{"formula": "Ag₄Pd₅Mg", "sg": "P4/mmm, No. 123", "xc": "r2SCAN meta-GGA", "4d-projected electron count per Pd site in the occupied bands": 9.6, "centre of gravity of the occupied Pd 4d states with respect to the Fermi energy [eV]": -2.11, "4d-projected electron count per Ag site in the occupied bands": 9.8, "centre of gravity of the occupied Ag 4d states with respect to the Fermi energy [eV]": -4.10}
{"formula": "Bi₂Mg₂Ca", "sg": "P3̄m1, No. 164", "xc": "r2SCAN+rVV10", "6s-projected electron count per Bi site in the occupied bands": 1.8, "bismuth 6s band centre (filled states only, valence band top at zero) [eV]": -10.75, "6p-projected electron count per Bi site in the occupied bands": 4.9, "bismuth 6p band centre (filled states only, valence band top at zero) [eV]": -2.17}
{"formula": "Ir₄RuMn", "sg": "Pmmm, No. 47", "xc": "r2SCAN meta-GGA", "3d-projected electron count per Mn site in the occupied bands": 5.6, "centre of gravity of the occupied Mn 3d states with respect to the Fermi energy [eV]": -3.05, "4d-projected electron count per Ru site in the occupied bands": 7.2, "centre of gravity of the occupied Ru 4d states with respect to the Fermi energy [eV]": -3.27, "5d-projected electron count per Ir site in the occupied bands": 7.9, "centre of gravity of the occupied Ir 5d states with respect to the Fermi energy [eV]": -3.81}
{"formula": "RuMoBaP₂", "sg": "I4̄m2, No. 119", "xc": "r2SCAN meta-GGA", "5p-projected electron count per Ba site in the occupied bands": 6.0, "centre of gravity of the occupied Ba 5p states with respect to the Fermi energy [eV]": -13.82, "4d-projected electron count per Mo site in the occupied bands": 5.5, "centre of gravity of the occupied Mo 4d states with respect to the Fermi energy [eV]": -2.57, "4d-projected electron count per Ru site in the occupied bands": 7.5, "centre of gravity of the occupied Ru 4d states with respect to the Fermi energy [eV]": -2.60}
{"formula": "Ga₄Pd₄La₃", "sg": "Immm, No. 71", "xc": "r2SCAN meta-GGA", "5d-projected electron count per La site in the occupied bands": 1.9, "centre of gravity of the occupied La 5d states with respect to the Fermi energy [eV]": -2.33, "4f-projected electron count per La site in the occupied bands": 0.2, "centre of gravity of the occupied La 4f states with respect to the Fermi energy [eV]": -1.69, "4d-projected electron count per Pd site in the occupied bands": 9.2, "centre of gravity of the occupied Pd 4d states with respect to the Fermi energy [eV]": -3.33}
{"formula": "Rh₄La₂As₃P", "sg": "P4̄m2, No. 115", "xc": "r2SCAN meta-GGA", "4s-projected electron count per As site in the occupied bands": 1.5, "centre of gravity of the occupied As 4s states with respect to the Fermi energy [eV]": -11.91, "4p-projected electron count per As site in the occupied bands": 3.4, "centre of gravity of the occupied As 4p states with respect to the Fermi energy [eV]": -4.22, "3p-projected electron count per P site in the occupied bands": 3.5, "centre of gravity of the occupied P 3p states with respect to the Fermi energy [eV]": -4.28}
{"formula": "Ir2HfIn", "sg": "I4/mmm", "xc": "r2SCAN meta-GGA", "5p-projected electron count per In site in the occupied bands": 2.3, "centre of gravity of the occupied In 5p states with respect to the Fermi energy [eV]": -4.16}
{"formula": "Co₂Mg₃Sc₂", "sg": "Cmmm, No. 65", "xc": "r2SCAN meta-GGA", "3d-projected electron count per Sc site in the occupied bands": 2.0, "centre of gravity of the occupied Sc 3d states with respect to the Fermi energy [eV]": -1.76, "3d-projected electron count per Co site in the occupied bands": 7.9, "centre of gravity of the occupied Co 3d states with respect to the Fermi energy [eV]": -2.12}
{"formula": "ZnYTlSe₃", "sg": "Cmcm, No. 63", "xc": "r2SCAN+rVV10", "6s-projected electron count per Tl site in the occupied bands": 1.9, "thallium 6s band centre (filled states only, valence band top at zero) [eV]": -4.32, "6p-projected electron count per Tl site in the occupied bands": 0.9, "4d-projected electron count per Y site in the occupied bands": 1.9, "3d-projected electron count per Zn site in the occupied bands": 10, "zinc 3d band centre (filled states only, valence band top at zero) [eV]": -6.75}
{"formula": "Sr2Pt4Ga3As", "sg": "P-4m2", "xc": "r2SCAN meta-GGA", "5d-projected electron count per Pt site in the occupied bands": 9.1, "centre of gravity of the occupied Pt 5d states with respect to the Fermi energy [eV]": -3.54, "4s-projected electron count per Ga site in the occupied bands": 1.4, "centre of gravity of the occupied Ga 4s states with respect to the Fermi energy [eV]": -6.78, "4p-projected electron count per Ga site in the occupied bands": 2.3, "centre of gravity of the occupied Ga 4p states with respect to the Fermi energy [eV]": -3.40}
{"formula": "IrPbF₇", "sg": "P1̄, No. 2", "xc": "r2SCAN+rVV10", "2p-projected electron count per F site in the occupied bands": 5.5, "fluorine 2p band centre (filled states only, valence band top at zero) [eV]": -4.13}
{"formula": "NiTlCs₂OF₅", "sg": "I4mm, No. 107", "xc": "r2SCAN+U", "3d-projected electron count per Ni site in the occupied bands": 8.1, "nickel 3d band centre (filled states only, valence band top at zero) [eV]": -2.91, "2p-projected electron count per O site in the occupied bands": 5.1, "oxygen 2p band centre (filled states only, valence band top at zero) [eV]": -1.15, "2p-projected electron count per F site in the occupied bands": 5.7, "fluorine 2p band centre (filled states only, valence band top at zero) [eV]": -3.31}
{"formula": "Fr3Cl2F", "sg": "P-3m1", "xc": "r2SCAN+rVV10", "3p-projected electron count per Cl site in the occupied bands": 5.8, "chlorine 3p band centre (filled states only, valence band top at zero) [eV]": -0.30, "2p-projected electron count per F site in the occupied bands": 5.8, "fluorine 2p band centre (filled states only, valence band top at zero) [eV]": -0.78}
{"formula": "Ce₅ON₄", "sg": "Immm, No. 71", "xc": "r2SCAN meta-GGA", "2p-projected electron count per N site in the occupied bands": 3.9, "centre of gravity of the occupied N 2p states with respect to the Fermi energy [eV]": -2.95}
{"formula": "AlRu₁₀Nb₅B₄", "sg": "P4/m, No. 83", "xc": "r2SCAN meta-GGA", "2p-projected electron count per B site in the occupied bands": 2.4, "centre of gravity of the occupied B 2p states with respect to the Fermi energy [eV]": -4.50}
{"formula": "Cs₂PS₅", "sg": "P1̄, No. 2", "xc": "r2SCAN+rVV10", "5p-projected electron count per Cs site in the occupied bands": 6.0, "cesium 5p band centre (filled states only, valence band top at zero) [eV]": -7.51, "3p-projected electron count per P site in the occupied bands": 2.8, "3p-projected electron count per S site in the occupied bands": 4.6, "sulfur 3p band centre (filled states only, valence band top at zero) [eV]": -2.34}
{"formula": "Ag₅Y₂F₁₂", "sg": "C2/m, No. 12", "xc": "r2SCAN meta-GGA", "4d-projected electron count per Ag site in the occupied bands": 9.8, "silver 4d band centre (filled states only, valence band top at zero) [eV]": -1.49, "4d-projected electron count per Y site in the occupied bands": 0.9, "yttrium 4d band centre (filled states only, valence band top at zero) [eV]": -4.88, "2p-projected electron count per F site in the occupied bands": 5.6, "fluorine 2p band centre (filled states only, valence band top at zero) [eV]": -3.98}
{"formula": "Sc₆BiSe₄", "sg": "Cmcm, No. 63", "xc": "r2SCAN meta-GGA", "6s-projected electron count per Bi site in the occupied bands": 1.6, "centre of gravity of the occupied Bi 6s states with respect to the Fermi energy [eV]": -11.68, "6p-projected electron count per Bi site in the occupied bands": 4.0, "centre of gravity of the occupied Bi 6p states with respect to the Fermi energy [eV]": -3.24, "3d-projected electron count per Sc site in the occupied bands": 2.0, "centre of gravity of the occupied Sc 3d states with respect to the Fermi energy [eV]": -2.47}
{"formula": "Y₂GdSbO₇", "sg": "Cmcm, No. 63", "xc": "r2SCAN meta-GGA", "5d-projected electron count per Gd site in the occupied bands": 1.1, "gadolinium 5d band centre (filled states only, valence band top at zero) [eV]": -2.25, "4f-projected electron count per Gd site in the occupied bands": 7.1, "gadolinium 4f band centre (filled states only, valence band top at zero) [eV]": -2.54, "4d-projected electron count per Y site in the occupied bands": 1.2, "yttrium 4d band centre (filled states only, valence band top at zero) [eV]": -2.46}
{"formula": "AgPd₄La₂P₃", "sg": "P4̄m2, No. 115", "xc": "r2SCAN meta-GGA", "5d-projected electron count per La site in the occupied bands": 2.1, "centre of gravity of the occupied La 5d states with respect to the Fermi energy [eV]": -2.83, "4f-projected electron count per La site in the occupied bands": 0.2, "centre of gravity of the occupied La 4f states with respect to the Fermi energy [eV]": -2.16, "4d-projected electron count per Pd site in the occupied bands": 9.2, "centre of gravity of the occupied Pd 4d states with respect to the Fermi energy [eV]": -3.51}
{"formula": "maxwellite-type NaFeSO₄F", "xc": "r2SCAN+U", "2p-projected electron count per F site in the occupied bands": 5.7, "fluorine 2p band centre (filled states only, valence band top at zero) [eV]": -5.34}
{"formula": "Zn₅Rh₆V", "sg": "Cmmm, No. 65", "xc": "r2SCAN meta-GGA", "3d-projected electron count per V site in the occupied bands": 3.7, "centre of gravity of the occupied V 3d states with respect to the Fermi energy [eV]": -2.82, "4d-projected electron count per Rh site in the occupied bands": 8.6, "centre of gravity of the occupied Rh 4d states with respect to the Fermi energy [eV]": -2.43, "3d-projected electron count per Zn site in the occupied bands": 10, "centre of gravity of the occupied Zn 3d states with respect to the Fermi energy [eV]": -6.93}
{"formula": "CrW₆Ti", "sg": "P4/mmm, No. 123", "xc": "r2SCAN meta-GGA", "3d-projected electron count per Ti site in the occupied bands": 2.9, "centre of gravity of the occupied Ti 3d states with respect to the Fermi energy [eV]": -1.83, "5d-projected electron count per W site in the occupied bands": 5.0, "centre of gravity of the occupied W 5d states with respect to the Fermi energy [eV]": -2.70, "3d-projected electron count per Cr site in the occupied bands": 5.2, "centre of gravity of the occupied Cr 3d states with respect to the Fermi energy [eV]": -1.95}
{"formula": "Au₇Y₃Ge₄", "sg": "C2/m, No. 12", "xc": "r2SCAN meta-GGA", "4p-projected electron count per Ge site in the occupied bands": 3.2, "centre of gravity of the occupied Ge 4p states with respect to the Fermi energy [eV]": -3.56}